{"compound": "HfO2 on the In-terminated InAs(001) surface", "system": "mean line of the regular Hf atoms inside the amorphous HfO2 in a stack", "method": "HSE06 ΔSCF", "remark": "one small model of the interface", "offset of the InAs-VBM-referenced Hf 4f binding energy from the vacuum-referenced value for HfF4 vapor [eV]": -9.39}
{"compound": "clean Ru(0001) surface", "system": "dicarbonyl(cyclopentadienyl)(ethyl)ruthenium adsorbed on a full inhibitor layer of (dimethylamino)trimethylsilane (bound by SiMe3(NMe2) → SiC5H14N* + ½ H2; 1.9 per nm²), 1.57 nm² cell", "method": "r2SCAN+rVV10", "remark": "not checked against measurements", "non-dissociative adsorption energy (negative if bound) [eV]": -0.58}
{"compound": "one Sr atom on defect-free freestanding single-layer 1T-TiS2", "system": "at the transition state for passing through", "method": "r2SCAN+rVV10", "perpendicular distance from the mid-plane of the sheet [angstrom]": 0.09, "atoms-in-molecules (AIM) charge on Sr [e]": 1.43, "Hirshfeld-partitioned spin magnetization on Sr [Bohr magnetons]": 0.00, "total spin moment M_tot [Bohr magnetons]": 0, "nearest-neighbor Sr–S distance [angstrom]": 2.70, "nearest-neighbor Sr–Ti distance [angstrom]": 2.72}
{"compound": "amorphous In-Ga-Zn-O (In:Ga:Zn = 4:1:1)", "system": "O atom (bonded to 3 In at 2.09 to 2.17 Å), defect-free, quenched sample 4", "method": "HSE06 on r2SCAN geometries", "remark": "such values missed their lab check; a learned potential made the glass", "¹⁷O quadrupole coupling C_Q (eQV_zz/h) [MHz]": -3.80}